- a-InGaZnO$_{4}$ obtained at a quenching rate of 3 K ps⁻¹, O atom (bonded to 2 In and 1 Ga; to 2 In, 1 Ga and 1 Zn without the defect; 2.69 Å from the defect) at an O vacancy holding one H (charge +1; as H on metal; the missing O was bonded to 3 In; nearest metals In at 1.9 Å, In at 2.2 Å, In at 2.3 Å, Ga at 2.9 Å and Ga at 3.5 Å): LAK on r2SCAN geometries (remark: such values missed their lab check; a learned potential made the glass) ¹⁷O quadrupole coupling C_Q (eQV_zz/h) 3.64 MHz
- a-In–Ga–Zn–O with cation ratio In:Ga:Zn = 1:4:1, O atom (bonded to 3 Ga at 1.82 to 1.99 Å), sample 1, generated by quenching, no defect introduced: LAK on r2SCAN geometries (remark: such values missed their lab check; a learned potential made the glass) ¹⁷O quadrupole coupling C_Q (eQV_zz/h) 3.86 MHz
- a-InGaO (In:Ga = 3:1), O atom (bonded to 3 In; 3.87 Å from the defect) at interstitial H (charge +1; as a hydroxyl; nearest metals In at 2.5 Å, In at 2.6 Å, In at 2.8 Å, In at 2.9 Å and In at 2.9 Å): HSE06 on r2SCAN geometries (remark: such values missed their lab check; a learned potential made the glass) ¹⁷O quadrupole coupling C_Q (eQV_zz/h) 6.30 MHz
- a-In–Ga–Zn–O with cation ratio In:Ga:Zn = 5:1:6, O atom (bonded to 1 In, 1 Ga and 2 Zn; 3.20 Å from the defect) at an O vacancy holding two H (charge 0; as two H on metals; the missing O was bonded to 1 In and 3 Zn; nearest metals Zn at 1.9 Å, Zn at 1.9 Å, In at 2.1 Å, Zn at 2.2 Å and In at 3.6 Å): LAK on r2SCAN geometries (remark: such values missed their lab check; a learned potential made the glass) ¹⁷O quadrupole coupling C_Q (eQV_zz/h) -3.38 MHz
- amorphous In-Ga-Zn oxide (In:Ga:Zn = 1:1:4), O atom (bonded to 1 In, 1 Ga and 1 Zn; 2.56 Å from the defect) at an O vacancy holding two H (charge 0; as two H on metals; the missing O was bonded to 1 In and 3 Zn; nearest metals Zn at 1.9 Å, Zn at 2.1 Å, Zn at 2.3 Å, In at 2.6 Å and Zn at 3.1 Å): HSE06 on r2SCAN geometries (remark: such values missed their lab check; a learned potential made the glass) ¹⁷O quadrupole coupling C_Q (eQV_zz/h) 2.74 MHz
- a-In–Ga–Zn–O with cation ratio In:Ga:Zn = 10:1:1, O atom (bonded to 4 In at 2.15 to 2.23 Å), sample 1, generated by quenching, no defect introduced: HSE06 on r2SCAN geometries (remark: such values missed their lab check; a learned potential made the glass; the sign means little, as η is near 1) ¹⁷O quadrupole coupling C_Q (eQV_zz/h) -1.93 MHz
- amorphous form of In$_{2}$O$_{3}$, O atom (bonded to 4 In; 2.68 Å from the defect) at an O vacancy holding two H (charge 0; as two H on metals; the missing O was bonded to 4 In; nearest metals In at 2.0 Å, In at 2.2 Å, In at 2.3 Å, In at 2.6 Å and In at 3.7 Å): r²SCAN (remark: such values missed their lab check; a learned potential made the glass) ¹⁷O quadrupole coupling C_Q (eQV_zz/h) 3.20 MHz, quadrupole asymmetry parameter η 0.24
- a-In–Ga–Zn–O with cation ratio In:Ga:Zn = 1:3:6, O atom (bonded to 2 Ga and 2 Zn; 2.78 Å from the defect) at interstitial H (charge -1; as a hydroxyl; nearest metals Zn at 2.5 Å, Zn at 2.6 Å, Zn at 2.7 Å, Ga at 2.8 Å and Ga at 2.8 Å): r²SCAN (remark: such values missed their lab check; a learned potential made the glass; metals trap two of the electrons, and in HSE06 such forms are almost never as stable as charge +1) ¹⁷O quadrupole coupling C_Q (eQV_zz/h) -2.97 MHz, quadrupole asymmetry parameter η 0.84
- amorphous Ga-Zn oxide (Ga:Zn = 1:5), O atom (bonded to 1 Ga and 3 Zn; to 1 Ga and 2 Zn without the defect; 3.54 Å from the defect) at interstitial H (charge -1; as a hydroxyl; nearest metals Ga at 2.4 Å, Zn at 2.5 Å, Zn at 2.5 Å, Zn at 2.6 Å and Zn at 3.0 Å): LAK on r2SCAN geometries (remark: such values missed their lab check; a learned potential made the glass; it may ionize in a larger cell; metals trap two of the electrons, and in HSE06 such forms are almost never as stable as charge +1; includes a lasting rearrangement of the glass) ¹⁷O quadrupole coupling C_Q (eQV_zz/h) 1.63 MHz
- a-InZnO (In:Zn = 1:3), O atom (bonded to 1 In and 3 Zn; 2.64 Å from the defect) at an O vacancy holding one H (charge -1; as H on metal; the missing O was bonded to 1 In and 3 Zn; nearest metals Zn at 2.0 Å, Zn at 2.1 Å, Zn at 2.4 Å, In at 2.5 Å and Zn at 3.1 Å): LAK on r2SCAN geometries (remark: such values missed their lab check; a learned potential made the glass; it may ionize in a larger cell; metals trap two of the electrons, and in HSE06 such forms are almost never as stable as charge +1; includes a lasting rearrangement of the glass) ¹⁷O quadrupole coupling C_Q (eQV_zz/h) 4.63 MHz
- a-In–Ga–Zn–O with cation ratio In:Ga:Zn = 4:1:1, O atom (bonded to 4 In; 3.91 Å from the defect) at an O vacancy (charge 0; the missing O was bonded to 1 In and 2 Ga; nearest metals Ga at 1.4 Å, In at 1.9 Å, Ga at 2.0 Å, In at 3.5 Å and In at 3.6 Å): LAK on r2SCAN geometries (remark: such values missed their lab check; a learned potential made the glass) ¹⁷O quadrupole coupling C_Q (eQV_zz/h) -1.64 MHz
- a-In–Ga–Zn–O with cation ratio In:Ga:Zn = 2:1:1, O atom (bonded to 1 In, 1 Ga and 1 Zn; 2.96 Å from the defect) at an O vacancy (charge 0; the missing O was bonded to 1 In, 1 Ga and 1 Zn; nearest metals Zn at 1.5 Å, Ga at 1.7 Å, In at 2.1 Å, Ga at 2.9 Å and Zn at 3.5 Å): r²SCAN (remark: such values missed their lab check; a learned potential made the glass) ¹⁷O quadrupole coupling C_Q (eQV_zz/h) 4.09 MHz, quadrupole asymmetry parameter η 0.24
- a-In–Ga–Zn–O with cation ratio In:Ga:Zn = 4:2:3, O atom (bonded to 1 Ga and 2 Zn; 2.92 Å from the defect) at interstitial H (charge -1; as a hydroxyl; nearest metals Zn at 2.5 Å, Zn at 2.5 Å, In at 2.6 Å, In at 2.9 Å and In at 3.0 Å): LAK on r2SCAN geometries (remark: such values missed their lab check; a learned potential made the glass; it may ionize in a larger cell; metals trap two of the electrons, and in HSE06 such forms are almost never as stable as charge +1) ¹⁷O quadrupole coupling C_Q (eQV_zz/h) 4.41 MHz
- a-In–Ga–Zn–O with cation ratio In:Ga:Zn = 1:1:2, O atom (bonded to 1 In, 1 Ga and 1 Zn; 3.69 Å from the defect) at interstitial H (charge -1; as a hydroxyl; nearest metals Ga at 2.5 Å, Zn at 2.8 Å, In at 2.9 Å, Ga at 3.0 Å and Zn at 3.3 Å): r²SCAN (remark: such values missed their lab check; a learned potential made the glass; metals trap two of the electrons, and in HSE06 such forms are almost never as stable as charge +1; includes a lasting rearrangement of the glass; the sign means little, as η is near 1) ¹⁷O quadrupole coupling C_Q (eQV_zz/h) -5.30 MHz, quadrupole asymmetry parameter η 0.96
- a-In–Ga–Zn–O with cation ratio In:Ga:Zn = 3:1:1, O atom (bonded to 1 In, 1 Ga and 2 Zn; 2.60 Å from the defect) at an O vacancy holding two H (charge +2; as one H on metal and a hydroxyl; the missing O was bonded to 2 In and 2 Zn; nearest metals In at 2.0 Å, Zn at 2.2 Å, In at 2.4 Å, Zn at 2.7 Å and Zn at 3.1 Å): r²SCAN (remark: such values missed their lab check; a learned potential made the glass) ¹⁷O quadrupole coupling C_Q (eQV_zz/h) 2.74 MHz, quadrupole asymmetry parameter η 0.23
- a-InGaO (In:Ga = 1:1), O atom (bonded to 2 In and 1 Ga; 3.11 Å from the defect) at an O vacancy holding one H (charge -1; as H on metal; the missing O was bonded to 2 In and 1 Ga; nearest metals Ga at 1.7 Å, In at 2.3 Å, In at 2.4 Å, Ga at 3.1 Å and In at 3.2 Å): LAK on r2SCAN geometries (remark: such values missed their lab check; a learned potential made the glass; metals trap two of the electrons, and in HSE06 such forms are almost never as stable as charge +1) ¹⁷O quadrupole coupling C_Q (eQV_zz/h) 4.87 MHz